First-principles data

r2SCAN+rVV10 gives PtSe₂(0001) deposited on NaH(100) a shortest nearest-neighbor distance across the interface of 3.02 Å and a dipole-induced potential shift at the interface of 0.775 eV.
r2SCAN+rVV10 predicts that P63/m Ti3Se4(10-10) on Fm-3m NaBr(110), fit 2 (remark: this method failed a lab check: work of separation) has an interfacial work of separation of 0.562 J/m^2.